Simulation summary

We ran HSE06 hybrid DFT on Ag2B2Te3S (space group C2) and found that its calculated least direct gap is 1.61 eV, its density is 6.19 g/cm³ and its energy above competing phases is 224 meV/atom.

We ran r2SCAN+DMFT at 600 K on SrNi4O8 (space group R-3m) and found that its share of one kind of magnetic ion in the states at the poorer edge of the gap by DMFT is 0.00 %.